r²SCAN predicts that Ga4S4TeSe (space group #44) (in the unit cell of Al4S4TeSe) has a lowest zone-center optical phonon frequency (negative if imaginary) of 55.34 cm-1, a one-third of the trace of the high-frequency dielectric tensor of 5.448 and a long-wavelength index of refraction (isotropic average) of 2.334.
PET-MAD-S 1.6 (machine-learned potential) gives Ni3AgAu2In6 (space group R-3) (+1.5% biaxial strain in the (0001) plane) a lowest zone-center optical phonon frequency (negative if imaginary) of 54.81 cm-1.
GAM gives Al9NbTaTi (space group #42) a V/N of 15 Å3/atom.
BLYP predicts that In2Al2PAs3 (space group #12) has a density of states within about 0.2 eV of the Fermi energy of 0.430 states/eV per atom.